Calculated properties

| crystal | space group | case | functional | remark | result |
|---|---|---|---|---|---|
| a-InGaZnO₄ obtained at a quenching rate of 3 K ps⁻¹ | - | Ga atom (neighbours O at 1.84, 1.87 and 1.89 Å; H at 1.52 Å; nearest metal Zn at 2.97 Å; 1.52 Å from the defect) at an O vacancy holding one H (charge -1; as H on metal; the missing O was bonded to 1 In, 1 Ga and 2 Zn; nearest metals Ga at 1.2 Å, Ga at 1.7 Å, Ga at 2.8 Å, Zn at 3.0 Å and In at 3.3 Å) | HSE06 on r²SCAN geometries | such values missed their lab check; a learned potential made the glass; it may ionize in a larger cell; metals trap two of the electrons, and in HSE06 such forms are almost never as stable as charge +1 | quadrupole coupling C_Q of ⁷¹Ga -29.0 MHz; field-gradient asymmetry η 0.84 |
| Au | - | Cd substitutional (CdAu) | GGA-PBEsol | this method missed its lab check | isotropic principal value of the elastic dipole (positive if it expands the crystal) 2.0 eV |
| N(CH₃)₃ on the γ-TiAl(110) surface terminated by Al | - | - | detailed balance with unit sticking on r²SCAN+rVV10//rev-vdW-DF2 | the same calculation in rev-vdW-DF2 missed its lab check on binding energies; the slab's lower magnetic state isn't used | log10 of the desorption rate constant in s⁻¹ (200 °C) 5.4; log10 of the desorption rate constant in s⁻¹ (300 °C) 7.3; log10 of the desorption rate constant in s⁻¹ (400 °C) 8.6 |
| silicon (001) (clean, 2x1 reconstruction) | - | gain peak (mostly the antisymmetric Si-H stretch of SiH2 bonded to two Ge) in the infrared difference spectrum (after less before, reacting groups only, field normal to the surface, 20 cm-1 line width) of the step SiH2(g) → SiH2* (at neighbouring atoms of two dimers in one row (bare Ge and bare Ge)), cell covering 2.4 square nanometres | r²SCAN+rVV10 | not checked against measurements; this method's intensities are noisy on Si and Ge, and weak ones by twofold or more; the product may have lower forms | infrared intensity gained (per cell, as that of one line of the same height) 31 km/mol |
| C1 W1 | P6̄m2 | vacancies created by randomly removing C atoms, concentration 6% on the carbon sublattice, 2.9 per 100 sites overall | LDA on PBEsol geometries | - | density of states at the Fermi level 0.22 states/(eV atom) |
| formation of CH₃* and SiI₃* from SiI₃CH₃* on (021)-oriented C49-TiSi₂ with silicon termination (axis convention a < c < b) | - | - | harmonic transition-state theory on RPBE//rev-vdW-DF2 | a lower path, on which other bonds change too, may exist; only an estimate, as no saddle converged; the reactant is unbound in this method, so this means little | log10 of the forward rate constant in s⁻¹ (200 °C) 2.4; log10 of the forward rate constant in s⁻¹ (300 °C) 4.3; log10 of the forward rate constant in s⁻¹ (400 °C) 5.6 |
| RuCl₂(CO)₃* + H* → RuCl(CO)₃* + HCl* on Ru(0001) | - | - | RPBE//rev-vdW-DF2 | only an estimate, as no saddle converged | activation barrier from the separately adsorbed reactants 1.49 eV |
| a-SiO₂ surface terminated by 4.1 Si-CH₃ nm⁻² | - | reaction MoCl5 → MoCl4(CH3)* + Cl* (in which the surface's Si-C bond parts, with what it took from the surface in brackets), cell footprint 1.45 nm² | rev-vdW-DF2//r²SCAN+rVV10 | not checked against measurements; may include the release of crowding strain; one patch of a glass that a learned potential made; the slab may have a lower form | reaction energy (from the separated reactants to the adsorbed products) -0.32 eV |
| Hf1 Si1 | Pnma | C at the Si position (CSi) | LAK + defect scattering theory | not checked against measurements; only the initial slope, as a whole at.% may add far less; spin-orbit coupling would change it | residual resistivity in the dilute limit (averaged over directions) 17.6 μΩ cm per at.% |
| one K atom on free-standing graphene with a four-atom hole (one C and its three neighbours) whose 6 rim atoms each carry one H | - | - | r²SCAN+rVV10 | this method missed its lab check | binding energy (at its deepest site, against the free atom, positive if bound) 1.92 eV; energy relative to the free atom (at the transition state for passing through) -0.47 eV; energy relative to bulk K (at its deepest site) -1.00 eV; energy relative to bulk K (at the transition state for passing through) 0.45 eV; energy relative to an adatom on the pristine sheet (at its deepest site) -0.46 eV; energy relative to an adatom on the pristine sheet (at the transition state for passing through) 0.98 eV |
| polar orthorhombic (Pca21) Hf0.5Zr0.5O2 with Sc on 6.25% of the cation sites and compensating vacancies on 1.56% of the O sites | - | (111) film at +3% biaxial strain, one quasi-random Hf15Zr15Sc2O63 cell, single domain, axis 1 the long one and 3 along the polarization as counted from fluorite | r²SCAN+rVV10 | not checked against measurements | elastic constant C44 71 GPa; elastic constant C55 36 GPa; elastic constant C66 82 GPa |
| electron attachment to an isolated SiF₂(NH₂) molecule with dissociation into neutral SiF₂ and the NH₂⁻ anion | - | - | PBE0-D3(BJ)//ωB97X-D3(BJ) | not checked against measurements | thermochemical threshold energy at 0 K 2.11 eV |
| the gas-phase dissociative ionization e⁻ + NiF(dmap) → NiF + dmap⁺ (rearranged) + 2 e⁻ | - | dmap: 1-dimethylamino-2-propoxo | B2GP-PLYP-D3(BJ)//ωB97X-D3(BJ) | not checked against measurements | thermochemical threshold energy at 0 K 9.04 eV |
| CHCHO + H⁻ channel of DEA to gaseous CH₂CHO | - | parent molecule: vinoxy radical | CCSD(T)//ωB97X-D3(BJ) | not checked against measurements; a species has a lower, rearranged form | thermochemical threshold energy at 0 K 3.96 eV |
| Pd2 Si1 | P6̄2m | vacancies created by randomly removing Si atoms, concentration 37% on the silicon sublattice, 12.2 per 100 sites overall | LDA on PBEsol geometries | the lattice partly rebuilt itself on relaxing; a cell changed shape, which a film might not allow | density of states at the Fermi level 0.42 states/(eV atom) |
| In₂O₃ (amorphous) | - | O atom (of a hydroxyl; neighbours In at 2.27 Å (which has 6 O), In at 2.33 Å (6 O); H at 0.978 Å; 0.98 Å from the defect) at interstitial H (charge +1; as a hydroxyl; nearest metals In at 2.6 Å, In at 2.8 Å, In at 2.9 Å, In at 3.2 Å and In at 3.3 Å) | LAK ΔSCF on r²SCAN geometries | a learned potential made the glass; without the cell's charged background, about 0.2 eV higher per unit of positive charge | core-level O 1s binding-energy shift (relative to its element's mean in the defect-free film) 1.67 eV |